1. Rh<sub>6</sub>IrPt (space group P4/mmm), 193Ir Mössbauer parameters: r2SCAN meta-GGA ΔE<sub>Q</sub>(Ir) -0.35 mm/s, Ir-site V<sub>zz</sub> -2.30 ×10²¹ V/m², η of the EFG at Ir 0.00
2. WIrP (space group Pnma): r2SCAN meta-GGA Ir-site V<sub>zz</sub> 9.48 ×10²¹ V/m², η of the EFG at Ir 0.75, modulus of the iridium nuclear quadrupole coupling e²Qq/h 187 MHz, highest Ir NQR frequency 102 MHz
3. FePd<sub>2</sub>Pt (space group P4/mmm): r2SCAN + spin-orbit coupling m<sub>L</sub>(Fe) with spins along the c direction 0.064 μ_B, m<sub>L</sub>(Pd) with spins along the c direction 0.025 μ_B, m<sub>L</sub>(Pt) with spins along the c direction 0.016 μ_B, m<sub>L</sub>(Fe) with spins along the a direction 0.055 μ_B, m<sub>L</sub>(Pd) with spins along the a direction 0.025 μ_B, m<sub>L</sub>(Pt) with spins along the a direction 0.043 μ_B
4. a-Co<sub>84</sub>Zr<sub>16</sub>: r2SCAN meta-GGA (remark: a learned potential made the glass; the density missed its lab check) mean coordination by solid-angle shells 12.465, mean bond length by solid-angle shells 2.615 Å